Simulation summary

| Formula | System | Method | Remark | Cu 2p3/2 core-level binding energy relative to E_F (calibrated against one experimental peak) [eV] | Cu 2p3/2 binding energy shift relative to the substrate peak [eV] | ΔBE_initial(Cu 2p3/2) vs. substrate peak [eV] | Final-state term of ΔE_B(Cu 2p3/2) relative to the substrate peak [eV] |
|---|---|---|---|---|---|---|---|
| bare Cu(100) | surface Cu atom (bonded to H and 8 Cu, and to Si of the adsorbate; 0.1 Å above the adsorbate-free surface's top heavy atom) beside reacted SiH2I2 (split into SiH2 (on Cu) and 2 × I (on Cu)), coverage 0.99 per nm² | r2SCAN ΔSCF on r2SCAN+rVV10 geometries | its lab check passed, but had no case like this; other products may be lower | 933.07 | 0.27 | 0.32 | -0.05 |